Computed values

compound  symmetry  method  position of the reflectivity dip [nm]  reflectance at the local minimum of the reflection spectrum [%]
Sc5Ir4Au  P4/mmm  DFT (r2SCAN)  400  30
Co2ZnIn  Pmmm  DFT (r2SCAN)  660  38
Ca₄As₂N  I4/mmm, No. 139  DFT (r2SCAN)  700  2
Zr2AlGe3  Amm2  DFT (r2SCAN)  660  50